bare Mo(110) slab, surface Mo atom (bonded to H and 10 Mo, and to B of the adsorbate; 0.1 Å above the adsorbate-free surface's top heavy atom; one of 3 alike) beside the adsorbed product of the step BH3 → BH2* + H*, coverage 0.89 per nm²
functional: r²SCAN+rVV10
remark: the product may have lower forms
bond length Mo-H: 2.09 Å
shortest bond length Mo-Mo: 2.71 Å
longest bond length Mo-Mo: 3.20 Å
bond length Mo-B (to the adsorbate): 2.14 Å